First-principles data

## BaCoC2O6 (space group R-3m, rhombohedral), ferromagnetic (10-11) planes stacked antiferromagnetically
r2SCAN+rVV10 results
largest spin moment on one atom: 2.656 μB

## Rb2CoF6 (space group Fm-3m), -2.4% uniaxial strain along [001]
r2SCAN+rVV10 results
largest spin moment on one atom: 3.463 μB
energy relative to the unstrained cell: 0.652 meV/atom
uniaxial stress, positive in tension: -0.525 GPa

## CuMoO4 (space group P2/c)
r2SCAN meta-GGA results
largest spin moment on one atom: 0.684 μB

## OsHBr2Cl4 (space group C2/m, monoclinic), under biaxial strain of -1% in the (100) plane
DFT-LDA results
largest spin moment on one atom: 1.619 μB

## C6H6Cl6FeO9Ru2 (space group P-1, triclinic), 1 GPa
rVV10 results
largest spin moment on one atom: 3.400 μB

## EuHgGe (space group Imm2, orthorhombic)
PBE+U results
largest spin moment on one atom: 6.760 μB

## VTe (vanadium monotelluride) (space group Cmcm, orthorhombic), (001)-plane biaxial strain: +2%, cell clamped out of plane
HSE12s results
largest spin moment on one atom: 2.542 μB

## Fe3Co6Ni2Pd4 (space group P1, triclinic)
HSEsol results
largest spin moment on one atom: 3.275 μB

## Ga2CrTeO8 (space group Cmmm, orthorhombic), under biaxial strain of +2.4% in the (001) plane
LAK results
largest spin moment on one atom: 2.191 μB

## CrPt2In (space group P4/mmm), +2.4% biaxial strain in the (001) plane
DFT-LDA results
largest spin moment on one atom: 3.412 μB

## CoTiCl6 (space group R-3), on the lattice of MnTiCl6
SCAN results
largest spin moment on one atom: 2.570 μB

## AlNiO3 (space group R3c)
HSE12s results
largest spin moment on one atom: 1.355 μB

## H4MnAs3NS6 (space group R3, rhombohedral)
r2SCAN meta-GGA results
largest spin moment on one atom: 4.441 μB

## Li3UO4 (space group Cmmm)
DFT (PBEsol) results
largest spin moment on one atom: 0.772 μB
energy relative to the I4/mmm order: 60.20 meV/atom

## Na2MoF6 (space group P-31m, trigonal), under biaxial strain of +1.5% in the (10-10) plane
MS1 results
largest spin moment on one atom: 1.713 μB

## CsOsF6 (caesium hexafluoroosmate(V)) (space group R-3m, rhombohedral), +0.5% strain applied along the [1-100] axis
TPSS results
largest spin moment on one atom: 1.408 μB

## PbMoF6 (space group P312, trigonal), +3% strain applied along the [0001] axis
DFT-LDA results
largest spin moment on one atom: 1.623 μB

## GdVO4 (gadolinium orthovanadate) (space group I4_1/amd, tetragonal), under biaxial strain of +1.5% in the (100) plane
HSE06 hybrid DFT results
largest spin moment on one atom: 6.845 μB

## Ca2ScRuO6 (space group C2/m, monoclinic), keeping the Sr2ScRuO6 lattice
MGGAC results
largest spin moment on one atom: 2.212 μB

## LaSm3N4 (space group Pm-3m, cubic), -3.6% [110] uniaxial strain, lateral dimensions fixed
HISS results
largest spin moment on one atom: 4.942 μB

## KNiGaF6 (space group P312), spins up-up-down
mBEEF results
largest spin moment on one atom: 1.764 μB
energy relative to the parallel start: -0.182 meV per Ni atom

## UAsSe (space group P4/nmm, tetragonal)
MN12-SX results
largest spin moment on one atom: 2.622 μB
experimental value: ordered moment = 1.36 μB (for U, neutron diffraction)

## Mg2CuAs2O8 (space group P-1, triclinic)
DFT (PBEsol) results
largest spin moment on one atom: 0.604 μB

## LaMn2SiN (space group Cmcm, orthorhombic), +1.5% [100] uniaxial strain, lateral dimensions fixed
r2SCAN meta-GGA results
largest spin moment on one atom: 3.506 μB
energy relative to the unstrained cell: 1.959 meV/atom
uniaxial stress, positive in tension: 2.739 GPa